DFT results

When the •C≡Si3 defect near the interface of SiO$_2$ on polar-face 4H-SiC in model 3 (0.8 Å into the 4H-SiC from interface 2, the C face, (000-1), of 4H-SiC against SiO2, total charge +1, reaction: C-H + H on an anion → bare C + H2) is calculated with HSE06 hybrid DFT (remark: one path at one site in one model; an end point may not be fully relaxed; this method missed its lab check), the energy of the initial state relative to the neutral dangling bond alone, H2 in the gas and a hole at the valence edge of 4H-SiC is -1.98 eV, the energy of the transition state relative to the neutral dangling bond alone, H2 in the gas and a hole at the valence edge of 4H-SiC is 0.53 eV and the energy of the final state relative to the neutral dangling bond alone, H2 in the gas and a hole at the valence edge of 4H-SiC is 0.32 eV.